compound, space group, case, expt., method, remark, result
gamma-HAlO₂, Cmc2₁, "neutral hydrogen vacancy defect (VH), +0.8% biaxial strain in the (010) plane, 32-atom supercell", -, PBE+D3(BJ), -, "avg. 1NN radial relaxation around the defect (+ outward, − inward) 0.079 Å; greatest distance moved by any host atom 0.140 Å"
tetragonal KCdSb (potassium cadmium antimonide), P4/nmm, "(100) facet, 4.8 Å thick film", -, PBEsol, -, ionization energy 2.96 eV
tetragonal CuSn₃O₄ (copper tin oxide), P4mm, -, -, r2SCAN, -, "near-Fermi-level density of states (DOS, window half-width ≈ 0.4 eV) 0.192 states/eV per atom"
rock salt ZnO(110) surface, -, 9.1 Å thick film, -, PET-OMat-S (machine-learned potential), -, surface energy per unit area 1.36 J/m²
Cd2ZnSTe2, P3m1, "(11-20) surface, 4.3 Å film", -, PBEsol, -, mean nearest-neighbour distance 2.508 Å; geometric slab thickness excluding atomic radii 3.059 Å; shortest interatomic contact 2.445 Å
monoclinic ordered In₀.₅Al₀.₅P, Cm, -, -, PBEsol, -, ΔEf -0.38 eV/atom
chalcopyrite GaAgSe₂, I4̄2d, -, band gap 1.8 eV, HSE06@PBE, -, "calculated direct gap Eg,dir 1.123 eV"
orthorhombic ordered Ta₀.₅Nb₀.₅As₀.₅P₀.₅(100) surface, Imm2, 10.1 Å thick film, -, PW91, doubtful: it includes the strain energy of another functional's geometry, surface energy per unit area 2.35 J/m²
A15 AlNb₃, -, -, -, rev-vdW-DF2, -, V/N 17.5 A^3/atom
C, -, "substitutional silicon (SiC) in a sheet, 5.56% Si substitution", -, PBE, doubtful, ionization energy 4.08 eV
21R-SiC, R3m, "aluminum-on-silicon substitution (AlSi) (site 7 of 7), 4.76% Al substitution", -, PBEsol, -, length of lattice vector a 3.085 Å; lattice parameter c 53.03 Å; avg. dopant–NN distance (4 neighbors) 1.983 Å; relative change in mean atomic volume 0.778 %
tetragonal Si₂CGe, P4̄m2, "gallium-on-silicon substitution (GaSi), 12.5% Ga substitution", -, PBE, -, "near-Fermi-level density of states (DOS, window half-width ≈ 0.4 eV) 0.163 states/eV per atom"
trigonal NbWMo₂S₈ (niobium tungsten molybdenum sulfide), P3m1, "neutral molybdenum vacancy defect (VMo) (site 1 of 2), 36-site supercell, all Δμ = 0 relative to the elemental phases", -, PBE+D3(BJ), -, defect formation enthalpy ΔHf 6.90 eV
trigonal ordered AlTe₀.₂₅Se₀.₅S₀.₂₅, P3m1, "+0.75% biaxial strain in the (0001) plane, indexed on the ordered cell", -, B3LYP, -, calculated largest energy gap near the Fermi level 2.105 eV; calculated HOMO-LUMO gap 2.105 eV
trigonal Zr₃Ta₃Al₂C₄ (zirconium tantalum aluminum carbide), P3̄m1, "nitrogen-on-carbon substitution (NC) (site 2 of 2), 8.33% N substitution", -, r2SCAN, -, "near-Fermi-level density of states (DOS, window half-width ≈ 0.4 eV) 0.305 states/eV per atom"
alpha-MnS(001) surface, Fm3̄m, 15.3 Å thick film, -, PBE, not the ground state, total magnetic moment per atom 2.30 μB per atom
tetragonal CoNi₂RuSi₈ (cobalt nickel ruthenium silicide), P4/mmm, -, -, PET-OMat-S (machine-learned potential), -, bulk elastic modulus 159 GPa
scheelite-type ThGeO₄(001) surface, -, 8.6 Å thick film, -, r2SCAN, -, ionization energy 7.03 eV
calcite CaCO₃, R3̄c, -, -, r²SCAN+rVV10, -, electron band mass 1.80 mₑ
monoclinic ordered Al₀.₂₅In₀.₂₅Ga₀.₅Sb₀.₇₅As₀.₂₅, Pm, -, -, r2SCAN, -, ΔEf -0.24 eV/atom
trigonal ordered Cd₀.₅Zn₀.₅S, P3m1, "bromine-on-sulfur substitution (BrS) (next to 1 Cd and 3 Zn), sublattice concentration 1/18", -, LDA, -, calculated largest energy gap near the Fermi level 1.053 eV; calculated HOMO-LUMO gap 0.000 eV
orthorhombic ordered TaW₀.₅Mo₁.₅, Amm2, -, -, EAM (force field), -, G_VRH 105.6 GPa; E_VRH 277.8 GPa; Poisson's ratio (Hill) 0.315; polycrystalline P-wave velocity 5.270 km/s; polycrystalline transverse sound velocity 2.737 km/s; Debye temperature derived from elastic moduli 359.2 K
monoclinic CdMnCl₄ (cadmium manganese chloride), C2/m, "freestanding sheet, layer count 1", -, HSE06, -, total magnetic moment per atom 0.83 μB per atom
Cu2SnS3, Cc, "(010) surface, 11.4 Å film", -, PBEsol, -, calculated electronic band gap 0.00 eV